An O atom (bonded to 1 In and 2 Zn; 3.07 Å from the defect) at an O vacancy holding one H (charge +1; as H on metal; the missing O was bonded to 1 In, 1 Ga and 2 Zn; nearest metals Zn at 2.0 Å, Zn at 2.0 Å, In at 2.5 Å, Ga at 2.9 Å and Ga at 3.2 Å) in amorphous In-Ga-Zn oxide (In:Ga:Zn = 3:1:2) was studied in r2SCAN (remark: such values missed their lab check; a learned potential made the glass; the sign means little, as η is near 1), where its ¹⁷O quadrupolar coupling constant C_Q equals 4.40 MHz and its asymmetry parameter η of the electric field gradient tensor equals 0.93.

Within PBEsol ΔSCF on r2SCAN+rVV10 geometries, a Si atom (in C3H9Si; bonded to 3 C, and to O of the surface) of reacted SiHMe3 (split into C3H9Si (on O) and H (on Mo)) on Mo(110), with half a layer of O in threefold hollows (2×1) (coverage 0.89 per nm²) (remark: not checked against measurements; other products may be lower) is found to have a core-level Si 2p3/2 binding-energy shift (relative to Si bonded to H and 3 C in gaseous SiHMe3, after adding the adsorbate-free surface's work function) of 0.03 eV.